Calculated properties

Calculations on TaW2MoS8 in Cm, No. 8 with LDA yield a density of states N(E) averaged over approximately E_F ± 0.4 eV of 0.256 states/eV per atom.
With PBEsol, we obtain for Mn substituting for Co (site 1 of 2) in Co4NiSi10 in I4/mmm (12.5% Mn) a density of states N(E) averaged over approximately E_F ± 0.4 eV of 0.390 states/eV per atom and an electron spin polarization in an energy window around E_F of -6.44 %.
Calculations on Y_Pr in PrRu2P2 in I4/mmm, No. 139 (1 out of 5) with r²SCAN+SOC yield a density of states N(E) averaged over approximately E_F ± 0.4 eV of 0.569 states/eV per atom, a total magnetization of the cell of 8.956 Bohr magnetons, a maximum local spin moment of 1.966 Bohr magnetons and a maximum on-site orbital magnetic moment (absolute value) of 0.447 Bohr magnetons.
Calculations on Ba2PtNi in R3m, No. 160 with r²SCAN+rVV10 yield a density of states N(E) averaged over approximately E_F ± 0.4 eV of 0.753 states/eV per atom, an electron spin polarization in an energy window around E_F of -6.06 % and a maximum local spin moment of 0.417 Bohr magnetons.
Calculations on Ir2PdZn4 in I4/mmm with r²SCAN+SOC yield a density of states N(E) averaged over approximately E_F ± 0.4 eV of 0.255 states/eV per atom.
Calculations on Va_Ca^{×} in CaMgSc2Zn4 in R-3m, No. 166 (32 atoms per supercell) with HSE12s yield a density of states N(E) averaged over approximately E_F ± 0.4 eV of 0.472 states/eV per atom.
Calculations on Va_Ge^{×} (next to 4 Ge, 2 Ta and 2 Ti) in TiTaCu2Ge4 in P4mm, No. 99 (32 atoms per supercell) with r²SCAN+D3(BJ)-ATM+SOC yield a density of states N(E) averaged over approximately E_F ± 0.4 eV of 0.329 states/eV per atom.
Calculations on Sc6IrAg5 in Immm, No. 71 with HSE06 yield a density of states N(E) averaged over approximately E_F ± 0.4 eV of 0.562 states/eV per atom.
Calculations on Mo substituting for Ti (site 1 of 2) in Ti3C2O in C2/m (1 in 18) with HSEsol yield a density of states N(E) averaged over approximately E_F ± 0.4 eV of 0.233 states/eV per atom.
With PBEsol, we obtain for Pb substituting for Al in A15 Nb3Al in Pm-3n (1 in 8) a density of states N(E) averaged over approximately E_F ± 0.4 eV of 1.216 states/eV per atom.
Calculations on O substituting for N in Ti4InGeN2 in P-6m2 (1 in 8) with LDA yield a density of states N(E) averaged over approximately E_F ± 0.4 eV of 0.580 states/eV per atom.
With PBEsol, we obtain for Va_Te^{×} (next to 1 Ca and 5 La) in CaLa3Te4 in Cmmm, No. 65 (32 atoms per supercell) a density of states N(E) averaged over approximately E_F ± 0.4 eV of 0.643 states/eV per atom.
Calculations on Co_Pt in Pt2PdAl in P4/mbm, No. 127 (1 out of 16) with PBEsol yield a density of states N(E) averaged over approximately E_F ± 0.4 eV of 0.599 states/eV per atom, an electron spin polarization in an energy window around E_F of -11.82 %, a total magnetization of the cell of 2.648 Bohr magnetons and a maximum local spin moment of 1.685 Bohr magnetons.
Calculations on Hg_Ag in silver indium selenide (AgInSe2) in R-3m, No. 166 (1 out of 7) with r²SCAN yield a density of states N(E) averaged over approximately E_F ± 0.4 eV of 0.248 states/eV per atom.
Calculations on As_Ti (site 2 of 2) in D024 TiPd3 in P63/mmc, No. 194 (8.33% As-doped) with r²SCAN (remark: doubtful: the average over energy may be far from the value at the Fermi level itself, and can even change the other way) yield a density of states N(E) averaged over approximately E_F ± 0.4 eV of 0.387 states/eV per atom.
With HSE06, we obtain for NbMnNiAl in F-43m, No. 216 a density of states N(E) averaged over approximately E_F ± 0.4 eV of 0.535 states/eV per atom.